Calculated properties

Task: estimate the CHGNet 0.3.0 (machine-learned potential) result for FeNiO2 (C2/m, no. 12) (-1.5% uniaxial strain parallel to [010]) (remark: doubtful: it relaxed to a cell whose proportions differ from the given one's by over 8%).
Answer: volume per atom 9.9 A^3/atom

Task: estimate the LDA result for Si2CO6 (C2, no. 5) (under uniaxial strain of +2.4% in the [010] direction, other dimensions fixed).
Answer: hole eff. mass (directional harmonic avg.) 2.671 m₀ and σ (uniaxial, tension positive) 3.706 GPa